First-principles data

Formula & Space group & Case & Functional & Remark & Result \\
\hline
PbSi$_{7}$C$_{8}$ & P3m1 & - & HSEsol & - & calculated energy band gap 0.78 eV \\
LiSb$_{2}$ & Pa$\bar{3}$ & - & PW91 & doubtful: it includes the strain energy of another functional's geometry & enthalpy of formation 0.09 eV atom⁻¹ \\
zinc silicon nitride & R3m & +2.4% equibiaxial strain in (0001) & PET-OMat-S+D3(BJ) (machine-learned potential) & without LO-TO splitting & highest Γ-point phonon frequency 977 cm^-1 \\
ordered PtGe$_{0.25}$Si$_{0.75}$ & Pm & [100] axis strained uniaxially by +1.2% & PET-OMat-S (machine-learned potential) & - & atomic volume 15.7 A^3/atom \\